DFT results

| Crystal | Space group | System | Theory | Result | observed |
|---|---|---|---|---|---|
| IrScSe₃ | No. 33 | (110) surface plane | r2SCAN+rVV10 | surface energy γ 0.8 J m-2 | - |
| Bi₂Li₂O₅ | No. 12 | - | r²SCAN | shear modulus 29 GPa; modulus of elasticity in tension 77 GPa | - |
| Bi₂Nb₁₁ | No. 139 | - | GGA-PBEsol | atomic volume 19 Å3/atom | - |
| KNa₅O₈P₂ | No. 4 | - | r2SCAN, of the electrons alone, at long wavelengths | birefringence δ 0.004; index of refraction (n) 1.483 | - |
| MgFeTi4O10 | Amm2 | - | r2SCAN+U | mass density 3.89 g/cm^3; formation energy with respect to competing phases 1 meV/atom | Mg0.5Fe0.5Ti2O5 (alloy, pseudobrookite, Cmcm): density = 3.904 g/cm³ (X-ray) |
| La4GeSe3 | Pm-3m | - | r2SCAN+rVV10 | magnetization M 0.0 μB per atom | - |
| AlN | - | temperature: 300 | r²SCAN | lattice thermal conductivity κL in the c direction at 300 K from the phonon BTE with the r2SCAN functional 311.84 W m⁻¹ K⁻¹ | thermal conductivity = 2.85 W/(cm K), or 285 W/(m K) (wurtzite, 300 K, highest measured value) |
| Ba₂CeS₄ | No. 55 | - | perturbation theory (r2SCAN) | optical dielectric constant (AMSET input) 5.7 | - |
| ClHf₄S₇ | No. 156 | - | r2SCAN+rVV10 | ΔEf -1.8 eV atom⁻¹ | - |
| La₂O₅Pb | No. 62 | - | r²SCAN | K0 110 GPa | - |
| B₂Nb₂Rh | No. 128 | - | r²SCAN | atomic volume 12 Å3/atom | - |
| C₄N₅Nb₅Sc₄ | No. 164 | - | GGA-PBEsol | shear modulus 188 GPa; modulus of elasticity in tension 457 GPa | - |